GGA-PBE run on NaBr (P6_3/mmc), initially wurtzite finished: bulk modulus K = 15 GPa; vs measured: NaBr (Fm-3m): bulk modulus = 19.9 GPa (298 K)
PET-MAD-S 1.6 (machine-learned potential) run on Zr4C3N (Pm-3m), lattice fixed to that of Ti4C3N finished: bulk modulus K = 551 GPa